Calculated properties

With RPBE, we obtain for one Ru adatom on strained Cu(100) (εxx = εyy = +1.5%) (remark: not checked against measurements) a hopping diffusion barrier in the easiest direction of 0.802 eV and a barrier for exchange with a surface atom of 0.476 eV.
Calculations on a single ruthenium adatom on W(110) whose surface layer is a quarter Si with DFT (PBEsol) (remark: not checked against measurements; the added element's arrangement is assumed) yield a hopping diffusion barrier in the easiest direction of 1.130 eV and a barrier for exchange with a surface atom of 0.541 eV.
Calculations on a single In adatom on Co(0001) with RPBE (remark: the same calculation in r2SCAN+rVV10 missed its lab check on barriers) yield a hopping diffusion barrier in the easiest direction of 0.026 eV.
Calculations on a single Cu adatom on Ir(111) with a quarter monolayer of Cl with RPBE (remark: not checked against measurements; the adatom is metastable, as it's lower once it enters or rearranges the surface; it may sink or react before it hops; it has partly or wholly broken a bond of the surface; the added element's arrangement is assumed) yield a hopping diffusion barrier in the easiest direction of 0.416 eV.
Calculations on a single copper adatom on molybdenum (110) subjected to 1.5% in-plane biaxial compression with r²SCAN+rVV10 (remark: not checked against measurements) yield a hopping diffusion barrier in the easiest direction of 0.255 eV.
With RPBE, we obtain for a single Al adatom on bare TiN(111), ending in Ti (remark: the same calculation in r2SCAN+rVV10 missed its lab check on barriers; the program warned about an electronic state; the slab's magnetism may be an artefact) a hopping diffusion barrier in the easiest direction of 0.166 eV.
Calculations on a lone copper adatom on a pseudomorphic Al monolayer film on Ru(0001) with DFT (PBEsol) (remark: not checked against measurements; the added element's arrangement is assumed) yield a hopping diffusion barrier in the easiest direction of 0.074 eV.
Calculations on Si/β-Si3N4(0001) (single adatom, clean surface) with r²SCAN+rVV10 (remark: this method missed its lab check on barriers; the adatom is metastable, as it's lower once it enters or rearranges the surface; it may sink or react before it hops; the program warned about an electronic state; the surface is metastable, as it has a lower form) yield a hopping diffusion barrier in the easiest direction of 1.225 eV.
Calculations on a single adsorbed gold atom on bare (0001)-oriented theta-TaN terminated by its tantalum plane with RPBE (remark: the same calculation in r2SCAN+rVV10 missed its lab check on barriers) yield a hopping diffusion barrier in the easiest direction of 0.241 eV.
Calculations on a single Ru adatom on monolayer MoS2 under 1.5% of biaxial tension with r²SCAN+rVV10 (remark: this method missed its lab check on barriers) yield a hopping diffusion barrier in the easiest direction of 0.830 eV.
Calculations on Pd/graphene (single adatom) with DFT (PBEsol) (remark: the same calculation in r2SCAN+rVV10 missed its lab check on barriers) yield a hopping diffusion barrier in the easiest direction of 0.043 eV.
Calculations on a single adsorbed Rh atom on Rh(111) surface-alloyed with Sn to 25% of the top layer with r²SCAN+rVV10 (remark: not checked against measurements; the slab's magnetism may be an artefact; the added element's arrangement is assumed) yield a hopping diffusion barrier in the easiest direction of 0.289 eV.
With DFT (PBEsol), we obtain for a single Ru adatom on F-terminated Si(111) (one F per surface Si atom) (remark: the same calculation in r2SCAN+rVV10 missed its lab check on barriers; it lies within the top layers, so is no ordinary adatom; an idealized termination) a hopping diffusion barrier in the easiest direction of 2.071 eV.
With rev-vdW-DF2, we obtain for a single Co adatom on 4H-SiC(0001), with one H on each top Si atom (remark: the same calculation in r2SCAN+rVV10 missed its lab check on barriers) a hopping diffusion barrier in the easiest direction of 0.654 eV.
With r²SCAN+rVV10, we obtain for a single Ta adatom on bare β-Mo2N(001) (remark: this method missed its lab check on barriers; the adatom is metastable, as it's lower once it enters or rearranges the surface; the slab's magnetism may be an artefact) a hopping diffusion barrier in the easiest direction of 1.001 eV.
With RPBE, we obtain for a single Cu adatom on unpassivated W-terminated WC(0001) (remark: the same calculation in r2SCAN+rVV10 missed its lab check on barriers) a hopping diffusion barrier in the easiest direction of 0.170 eV.
Calculations on Rh_1 on clean AlN(10-10) with rev-vdW-DF2 (remark: the same calculation in r2SCAN+rVV10 missed its lab check on barriers) yield a hopping diffusion barrier in the easiest direction of 0.464 eV and a hopping diffusion barrier in the second easiest direction of 1.233 eV.
Calculations on a single Pt adatom on bare GaN(10-10) with r²SCAN+rVV10 (remark: this method missed its lab check on barriers) yield a hopping diffusion barrier in the easiest direction of 0.868 eV and a hopping diffusion barrier in the second easiest direction of 1.481 eV.